{"formula": "yttrium nickel aluminum oxide (Y2NiAlO6)", "sg": "No. 14", "xc": "r2SCAN+U", "shear modulus [GPa]": 93.5, "Young's modulus [GPa]": 241, "Poisson ratio": 0.29, "density [g/cm³]": 5.70, "hydrostatic bulk modulus [GPa]": 188, "universal anisotropy index": 0.35}
{"formula": "Mn3Pt12Ag", "sg": "P4/mmm", "xc": "r2SCAN", "nearest neighbours (Mn–Pt) [Å]": 2.75, "nearest neighbours (Pt–Pt) [Å]": 2.75, "nearest neighbours (Pt–Ag) [Å]": 2.77}
{"formula": "intermetallic Ba2AgAu7", "sg": "No. 115", "xc": "r2SCAN", "colour CIELAB (L*)": 76, "colour CIELAB (a*)": -2, "colour CIELAB (b*)": 13, "colour CIELAB (C*)": 13}
{"formula": "intermetallic Mg3Pd", "sg": "No. 59", "xc": "r2SCAN", "unscreened plasma energy of free electrons [eV]": 6.45, "least unscreened plasma energy over polarisations [eV]": 5.74, "lowest plasmon [eV]": 11.22, "plasmonic quality −ε1/ε2 at 633 nm": 0.81, "sunlight absorbed by an opaque piece [%]": 24, "daylight through a 10 nm film [%]": 30}
{"formula": "ordered Mg0.5Cd0.5I2", "sg": "No. 166", "xc": "r2SCAN+rVV10 shifted to the HSE06 gap", "onset of direct absorption at 1 per μm [eV]": 4.14, "computed onset above band gap [eV]": 0.80, "onset of direct absorption at 10 per μm [eV]": 4.44, "direct absorption at 589 nm [per μm]": 0.00, "efficiency of an ideal solar cell 0.5 μm thick by direct absorption [%]": 0.1}
{"formula": "vanadium oxide (V2O3)", "sg": "No. 61", "xc": "r2SCAN+U", "electron mass (along b) [m_e]": 3.4, "electron mass (along a) [m_e]": 8.2}
{"formula": "Ti12PdIn3", "sg": "P4/mmm", "xc": "r2SCAN", "mean Bader basin volume (Ti) [Å³]": 14.8, "mean Bader basin volume (Pd) [Å³]": 25.9, "mean Bader basin volume (In) [Å³]": 27.9}
{"formula": "Ba2SiS4", "sg": "No. 14", "xc": "r2SCAN + spin-orbit coupling", "r2SCAN gap with the coupling [eV]": 3.40}
{"formula": "intermetallic AgZnGa3", "sg": "No. 63", "xc": "r2SCAN", "unscreened plasma energy of free electrons [eV]": 6.07, "least unscreened plasma energy over polarisations [eV]": 5.09, "lowest plasmon [eV]": 12.87, "plasmonic quality −ε1/ε2 at 633 nm": 0.71, "sunlight absorbed by an opaque piece [%]": 23, "daylight through a 10 nm film [%]": 10}
{"formula": "barium manganese ruthenium oxide (BaMn2Ru4O11)", "sg": "No. 15", "xc": "r2SCAN+U", "elastic constant (C46) [GPa]": -2.3}
{"formula": "intermetallic Sc4CoAu", "sg": "No. 15", "xc": "r2SCAN", "shear modulus [GPa]": 22.5, "Young's modulus [GPa]": 61.6, "Poisson ratio": 0.37, "density [g/cm³]": 5.94, "hydrostatic bulk modulus [GPa]": 76.9, "universal anisotropy index": 2.1}
{"formula": "YCd4O(BO3)3", "sg": "No. 8", "xc": "r2SCAN", "computed band gap [eV]": 2.7}
{"formula": "NaYSiS4", "sg": "P21/m", "xc": "r2SCAN", "nearest neighbours (Si–S) [Å]": 2.09, "nearest neighbours (Y–S) [Å]": 2.73, "nearest neighbours (Na–S) [Å]": 2.88}
{"formula": "ordered W0.75Mo0.25", "sg": "No. 8", "xc": "r2SCAN", "states at the Fermi level [per eV per atom]": 0.39}
{"formula": "Ra2La(CO3)3F", "sg": "P21/m", "xc": "r2SCAN", "volume [Å³/atom]": 14}
{"formula": "potassium bismuth neptunium selenide (K3Bi3NpSe8)", "sg": "No. 166", "xc": "r2SCAN+rVV10", "energy above hull [meV/atom]": 10, "cohesive energy [eV/atom]": 3.52, "density [g/cm³]": 5.63}
{"formula": "AlSe2", "sg": "C2/m", "xc": "r2SCAN + spin-orbit coupling", "valence spin splitting [meV]": 0.00, "valence spin splitting coefficient α [eV Å]": 0.00, "conduction spin splitting [meV]": 0.00, "conduction spin splitting coefficient α [eV Å]": 0.00}
{"formula": "TaCu3Zn2", "sg": "P4/mmm", "xc": "r2SCAN", "volume [Å³/atom]": 13}
{"formula": "intermetallic Ba2Ir2In", "sg": "No. 15", "xc": "r2SCAN", "elastic constant (C44) [GPa]": 25.2, "elastic constant (C55) [GPa]": 29.1, "elastic constant (C66) [GPa]": 31.4, "elastic constant (C15) [GPa]": -10.1, "elastic constant (C25) [GPa]": -1.2, "elastic constant (C35) [GPa]": -0.4}
{"formula": "potassium ruthenium oxide (K2RuO3)", "sg": "No. 176", "xc": "r2SCAN", "nearest neighbours (Ru–O) [Å]": 1.77, "nearest neighbours (K–O) [Å]": 2.70}
{"formula": "Cu2HfTe2Se", "sg": "No. 12", "xc": "r2SCAN shifted to the HSE06 gap", "refractive index at 589 nm (at 26° from a)": 3.61, "refractive index at 589 nm (along b)": 3.75, "refractive index at 589 nm (at 17° from c)": 4.08}
{"formula": "intermetallic LaNiGa3", "sg": "No. 119", "xc": "r2SCAN", "electrons per atom (filled shells, La 5d)": 2.2, "band centre from the Fermi level (filled shells, La 5d) [eV]": -2.27, "electrons per atom (filled shells, La 4f)": 0.2, "band centre from the Fermi level (filled shells, La 4f) [eV]": -1.62, "electrons per atom (filled shells, Ni 3d)": 8.9, "band centre from the Fermi level (filled shells, Ni 3d) [eV]": -1.42}
{"formula": "Ca3MgZn3", "sg": "C2/m", "xc": "r2SCAN", "mean Bader basin volume (Ca) [Å³]": 17.1, "mean Bader basin volume (Mg) [Å³]": 12.4, "mean Bader basin volume (Zn) [Å³]": 39.0}
{"formula": "K3Sc3NpTe8", "sg": "R-3m", "xc": "r2SCAN+rVV10", "energy above hull [meV/atom]": 29, "cohesive energy [eV/atom]": 4.09, "density [g/cm³]": 4.88, "formation energy with spin-orbit coupling [eV/atom]": -1.392}